First-principles data

Within HSE06 (partly with r2SCAN force constants) + T-matrix and Boltzmann transport, a Zn dopant on an Al site in aluminum antimonide (1×10²⁰ cm⁻³ of defects in the -1 charge state, neglecting phonon-carrier scattering) (remark: the same calculation in r2SCAN missed its lab check on dopants that give free carriers) is found to have a phonon thermal conductivity at 300 K with the defect's mass mismatch but unchanged force constants of 54.3 W/(m K).
S substituting for Si at the Σ9 (221)[1-10] symmetric tilt grain boundary in fluorite CoSi2 (areal solute density 1/1.27 nm⁻²) was studied in DFT (r2SCAN) (remark: not checked against measurements), where its energy change on moving the solute from a substitutional site in bulk CoSi2 to the most stable segregation site equals -0.81 eV.
the gas-phase reaction Hf(CH3)2Cp2 + Si(NH2)4 → Hf(NHSi(NH2)3)(CH3)2Cp + CpH (second reactant: a molecular model of an amino group; surface modeled: silicon nitride) was studied in ωB97X-D3(BJ) (remark: another of the model's groups binds in the highest saddle, which may lie too low), where its activation entropy at 298 K and 1 bar relative to the separated reactants on the singlet surface equals -190.3 J/(mol K) and its zero-point energy of the singlet transition state relative to the separated reactants equals -8.2 kJ mol⁻¹.
TiCl4 adsorbed on bare hexagonal La2O3(0001) (coverage 0.83 per nm², intact) was studied in RPBE-D3//r2SCAN+rVV10 (remark: not checked against measurements), where its E_ads (negative for stable adsorption) equals -2.09 eV.
Within r2SCAN+rVV10, Si-doped layered hexagonal Al0.75Sc0.25N with charge-compensating cation vacancies (Si on 18.8%, vacancies on 6.25% of cation sites), layers held flat (zero pressure, one Al24Sc12Si9N48 SQS) (remark: not checked against measurements) is found to have an E − E_wz of 128.6 meV per formula unit.
An interstitial C atom in ordered Hf0.5Zr0.5O2 [P-1, no. 2] (ordered alloy) was studied in DD-RSH-CAM, where its distance between C and its nearest neighbor O in the +4 charge state equals 1.26 Å, its distance between C and its nearest neighbor O in the +2 charge state equals 1.29 Å and its distance between C and its nearest neighbor O in the 0 charge state equals 1.42 Å.
The reaction O-H* + Hf(NMe2)4 → O-Hf(NMe2)3* + HNMe2 (Hf(NMe2)4 = tetrakis(dimethylamido)hafnium) at a full inhibitor layer of butylphosphonic acid (bound by BuPO3H2 + OH* → PC4H10O3* + H2O; 3.3 per nm²), less one molecule per cell, on non-crystalline HfO2 with 6.7 surface OH groups per square nanometer (1.19 nm² supercell, gas pressure 10 Pa) was studied in transition-state theory on optB88-vdW//r2SCAN+rVV10 (remark: not checked against measurements; one patch of a glass that a learned potential made; other bonds change too; with estimated vibrations), where its log10 of the rate constant of the reverse reaction in s⁻¹ at 250 °C equals -1.3.
Heusler Cu2ScAl was studied in DFT (PBEsol) (remark: not checked against measurements), where its G/A (ballistic) across (001) equals 0.586 ×10¹⁵ S/m², its G/A (ballistic) across (110) equals 0.610 ×10¹⁵ S/m², its G/A (ballistic) across (111) equals 0.652 ×10¹⁵ S/m² and its direction-averaged specific Sharvin conductance equals 0.620 ×10¹⁵ S/m².
Within rev-vdW-DF2, SiMe2Cl2 adsorbed on bare TiN(100) (coverage 0.86 per nm², intact) (remark: the same calculation in r2SCAN+rVV10 missed its lab check; partly dissociated, with a bond stretched by over 18%; at best metastable, as a reacted form is lower in r2SCAN+rVV10) is found to have an E_ads (negative for stable adsorption) of -1.32 eV.
Within LDA on r2SCAN+rVV10 geometries, Hf_Al substitutional defect at the 180° DW on (10-10) in wz-AlN (zigzag IDB* under +2% biaxial strain normal to the polar axis, one defect in charge state +1 per 93 Å² of boundary) (remark: not checked against measurements; uncorrected for its images' field, which can attract the wall) is found to have a domain-wall binding energy of the defect (positive = bound) of 0.080 eV and an abs(ΔE) between the two domains of 0.000 eV.
the gas-phase reaction [Mo(NMe2)5]2 → 2 Mo(NMe2)5 was studied in r2SCAN-D4//PBE0-D3(BJ) (remark: not checked against measurements; a ground state's spin is unsure; the dimer is a loose pair), where its Δ_dissH(298 K) equals 24.9 kJ mol⁻¹.
Within hybrid DFT (HSE06), interstitial titanium within the layer of free-standing single-layer 2H-WS2 (remark: the same atoms are lower as another defect; not checked against measurements) is found to have a binding energy of the free neutral atom to the sheet (positive if bound) of -0.17 eV.
Within ωB97M-V//ωB97X-D3(BJ), the product complex for SiCl3(CH2CH2CH3) + Si(NH2)3 → SiCl2(CH2CH2CH3) + SiCl(NH2)3 in the gas phase (doublet; second reactant: a molecular model of a K centre, which is a threefold Si with an unpaired electron; surface modeled: silicon nitride) (remark: not checked against measurements) is found to have a relative enthalpy at 298 K (vs. separated reactants) of -56.9 kJ mol⁻¹.
Within r2SCAN+rVV10, Ce-doped polar orthorhombic HfO2 (Pca2₁) with Ce on 25% of cation sites (0 GPa, one Hf24Ce8O64 quasirandom supercell, spatially uniform +P to −P switching, tetragonal pathway) (remark: this method missed its lab check; the tetragonal structure is distorted; real films switch at far lower fields) is found to have an intrinsic coercive field from the maximum slope of the switching path, forward of 8.3 MV/cm and a backward-switching intrinsic E_c, from the steepest gradient of the energy–polarization path of 6.9 MV/cm.
Within rev-vdW-DF2, adsorbed CH2CCH2 on the Ni-terminated (100) surface of δ-Ni2Si (axis convention b < a < c) (remark: this method missed its lab check on binding energies) is found to have a Gibbs adsorption energy within the harmonic approximation at 200 °C and 10 Pa of -0.45 eV, a Gibbs adsorption energy within the harmonic approximation at 300 °C and 10 Pa of -0.19 eV and a Gibbs adsorption energy within the harmonic approximation at 400 °C and 10 Pa of 0.07 eV.
A Sb dopant on an Al site in alpha-alumina (neutral point defects, number density 1·10²⁰ cm⁻³) was studied in HSE06 (partly with r2SCAN force constants) + T-matrix and Boltzmann transport (remark: the same calculation in r2SCAN missed its lab check), where its mean phonon-defect scattering rate at 2 THz (force-constant perturbation only) equals 0.71 ns⁻¹, its mean phonon-defect scattering rate at 3 THz (force-constant perturbation only) equals 3.7 ns⁻¹, its mean phonon-defect scattering rate at 4 THz (force-constant perturbation only) equals 13 ns⁻¹, its mean phonon-defect scattering rate at 6 THz (force-constant perturbation only) equals 130 ns⁻¹, its mean phonon-defect scattering rate at 8 THz (force-constant perturbation only) equals 160 ns⁻¹ and its mean phonon-defect scattering rate at 12 THz (force-constant perturbation only) equals 180 ns⁻¹.
A Co dopant on a Ga site in gallium nitride (M_tot = 5 μ_B at q = +1, M_tot = 4 μ_B at q = 0) was studied in HISS (remark: such values missed their lab check), where its luminescence band width at 0 K for capture of an electron by the defect with charge +1 equals 0.40 eV.
An interstitial Fe atom adjacent to an Al substitutional in silicon (most stable configuration of each charge state) was studied in DFT (r2SCAN) (remark: one charge would lose its carrier to a band), where its (+/0) charge transition level above the VBM equals -0.01 eV, its pressure coefficient of the (+1/0) charge transition level with respect to the valence band edge equals -10 meV/GPa and its pressure coefficient of E_C − ε(+1/0) equals -8 meV/GPa.
Within DD-PBE0 on r2SCAN geometries, an excess Ru atom in non-crystalline La2O3 (q = -1, E_F = E_g/2 above the VBM, average of the lowest-energy sites of all cells) (remark: not checked against measurements; a learned potential made the glass; charge or spin leaves the guest in some cells; the glass settled further in some cells) is found to have a solution energy referenced to the isolated Ru atom of -1.77 eV.
Within r2SCAN+rVV10, vacancy-compensated Mg-doped Hf0.5Zr0.5O2 (monoclinic, P21/c) with 3.12% Mg on cation sites and 1.56% vacancies on O sites (coherent with the (001) plane of the polar phase at -2% biaxial strain, in its own most stable orientation, one SQS supercell (Zr16Hf15MgO63)) (remark: not checked against measurements) is found to have an energy above the polar Pca2_1 film of -26.9 meV per formula unit.
A free-standing [111] nanowire (d = 2.11 nm) of molybdenum [Im-3m, no. 229] (temperature 300 K, axial current flow, 61 atoms in the 1D unit cell) was studied in RPBE on rescaled r2SCAN geometries (remark: not checked against measurements; the k-mesh may miscount a channel), where its ballistic Landauer conductance equals 55.5 G₀, its Sharvin conductance per unit cross section G_Sh/A equals 1.21 ×10¹⁵ S/m², its ballistic G/A as a fraction of the bulk value equals 0.993 and its conductivity relative to bulk at the same constant relaxation time equals 0.666.
Within HSE06 on r2SCAN geometries, an O atom (bonded to 3 In; 1.68 Å from the defect) at an O vacancy holding two H (charge +2; as one H on metal and a hydroxyl; the missing O was bonded to 2 In, 1 Ga and 1 Zn; nearest metals In at 2.1 Å, Zn at 2.2 Å, In at 2.2 Å, Ga at 2.4 Å and Ga at 3.7 Å) in amorphous In-Ga-Zn oxide (In:Ga:Zn = 10:1:1) (remark: such values missed their lab check; a learned potential made the glass) is found to have a C_Q(¹⁷O) of 5.38 MHz.
A Cl atom (bonded to Si) of intact adsorbed SiMeCl3 on bare RuAl(110) surface (surface coverage 1.00 nm⁻²) was studied in PBEsol ΔSCF on r2SCAN+rVV10 geometries (remark: not checked against measurements; at best metastable, as a reacted form is lower; the hole is probably overscreened in this small cell; a charge-transfer final state, so the main line may lie higher), where its core-level Cl 2p3/2 binding-energy shift (relative to Cl bonded to Si in gaseous SiMeCl3, after adding the adsorbate-free surface's work function) equals -0.86 eV.
Within DFT (r2SCAN), a Zn atom (bonded to 4 O; 3.98 Å from the defect) at an O vacancy holding two H (charge 0; as two H on metals; the missing O was bonded to 2 In and 1 Zn; nearest metals In at 2.0 Å, Zn at 2.1 Å, In at 2.1 Å, Zn at 3.6 Å and Zn at 3.6 Å) in low-density amorphous InGaZnO4 (5.53 g/cm³) (remark: not checked against measurements; a learned potential made the glass; with the core hole its sign may differ) is found to have an initial-state contribution to the Zn 1s binding energy shift from the average over Zn atoms in the defect-free film of 0.20 eV and an initial-state Zn 1s core-level shift (CLS) from the same atom's binding energy in the pristine structure of 0.02 eV.